neutral H atom interacting with a neutral Ir atom in vacuum, collision: head-on, energy: CM frame, electronic state: lowest found / scalar-relativistic Hartree-Fock (remark: not checked against measurements; lacks spin-orbit coupling, which matters here) / distance of closest approach at 1 eV 1.185 Å / distance of closest approach at 3 eV 1.101 Å / distance of closest approach at 10 eV 0.943 Å / distance of closest approach at 30 eV 0.756 Å / distance of closest approach at 100 eV 0.547 Å
the reaction cyclo[CH(SiI)CHCHCHCH]* → cyclo[CH(Si)CHCHCHCH]* + I* on Si-terminated MnP-type RhSi(011) (axes b < a < c) / RPBE//rev-vdW-DF2 (remark: the saddle has no imaginary mode on a rigid slab) / barrier height from the adsorbed reactant to the transition state 0.44 eV
Ir(acac)(CO)2 + CH4 → IrH(acac)(CH3)(CO)2 (gas-phase oxidative addition), acac: acetylacetonate / transition-state theory with Eckart tunneling on ωB97M-V//ωB97X-D3(BJ) (remark: this method missed its lab check on rates; may be far slower at low pressure) / log10 of the per-collision reaction probability at 100 °C in the high-pressure limit -26.0 / log10 of the per-collision reaction probability at 200 °C in the high-pressure limit -21.2 / log10 of the per-collision reaction probability at 300 °C in the high-pressure limit -18.0 / log10 of the per-collision reaction probability at 400 °C in the high-pressure limit -15.8
amorphous In2O3, In atom (neighbours O at 2.12, 2.13, 2.14, 2.15 and 2.25 Å; nearest metal In at 3.23 Å; 2.0 Å from the defect) at an O vacancy (charge +2; the missing O was bonded to 4 In; nearest metals In at 2.0 Å, In at 2.4 Å, In at 2.5 Å, In at 2.7 Å and In at 3.2 Å) / r2SCAN ΔSCF (remark: not checked against measurements; a learned potential made the glass; includes a lasting rearrangement of the glass; without the cell's charged background, about 0.2 eV higher per unit of positive charge) / In 3d core-level shift (CLS) from the mean In binding energy in the pristine film 0.53 eV